Computed values

## hexagonal ordered Ge0.25Si0.75 in P-6m2, biaxial ε∥ = -1%, (0001) plane
DFT-r2SCAN results
elastic strain energy: 3.117 meV/atom
average in-plane stress (σxx + σyy)/2 (tensile > 0): -2.397 GPa